Computed values

r²SCAN+U run on BaFeLaO4 [#62] finished: maximum spin moment within an atomic sphere = 3.74 Bohr magnetons, energy of the most stable non-altermagnetic spin configuration with respect to the most stable altermagnetic one = -61 meV per magnetic atom
r2SCAN meta-GGA run on CrMnSe4V [#8] finished: DOS at the Fermi level = 0.34 per eV per atom
r2SCAN meta-GGA run on Na2InTiS4 [P2/m] finished: electron effective mass m* = 1.10 m_e
r2SCAN meta-GGA run on Cu3Pd3Se8 [#166] finished: ρλ product along the least favorable axis = 23.6 ×10⁻¹⁶ Ω m²
r²SCAN+rVV10 run on ordered Rb1.5Na0.5CeTe3 [#12] finished: electron effective mass mn* (density of states) = 29 m_e, effective conduction band density of states (300 K) = 3.8e+21 cm⁻³, gap to the next-higher conduction band = 0.00 eV, effective mass of holes = 2.6 m_e, m*_DOS,h = 8.2 m_e, NV (300 K) = 5.9e+20 cm⁻³
r²SCAN+rVV10 run on C30H20Cd3N14S12 [#2] finished: elastic constant C44 = 8.1 GPa, elastic constant C55 = 5.1 GPa, elastic constant C66 = 9.3 GPa, elastic constant C14 = -1.5 GPa, elastic constant C15 = 0.6 GPa, elastic constant C16 = -0.4 GPa
r2SCAN meta-GGA run on AgCa2Cu3Sn4 [#115] finished: Cu 3d PDOS per atom integrated over occupied states = 9.8, Cu 3d-band center vs. EF (occupied states) = -3.24 eV, Ag 4d PDOS per atom integrated over occupied states = 9.8, Ag 4d-band center vs. EF (occupied states) = -5.37 eV, Sn 5s PDOS per atom integrated over occupied states = 1.6, Sn 5s-band center vs. EF (occupied states) = -7.45 eV
r2SCAN meta-GGA run on Hf2In5Ni2Zr2 [#10] finished: DOS at the Fermi level (SOC included) = 0.47 per eV per atom